First-principles data

formula & system & functional & mean length of the stretching bonds [Å] \\
\hline
hydroxylated α-cristobalite SiO₂(101) (single silanols, 4.9 OH/nm²) & band of the O-H stretch of weakly hydrogen-bonded OH bonded to B (one mode per cell) at the reacting site before the step B-O-H* + Hf(NMe2)4 → B-O-Hf(NMe2)3* + HNMe2 (earlier: BCl3 binds at O-H and loses Cl as HCl, then H2O replaces the grafted group's Cl with OH, releasing HCl (twice)), 1.6 nm² cell & rev-vdW-DF2 & 0.978 \\